DFT results

At the BEEF-vdW level, a neutral Zn vacancy defect in YZnGa₅ (P4/mmm) (28-atom cell, from the pure elements) (remark: doubtful: it includes the strain energy of another functional's geometry) shows an energy of formation of -0.42 eV.